DFT results

C$_{6}$H$_{5}$N$_{3}$OS in #4, under 6 GPa pressure by r2SCAN+D3(BJ) (remark: without LO-TO splitting) => highest phonon wavenumber at q = 0 (without LO–TO splitting) 3233 1/cm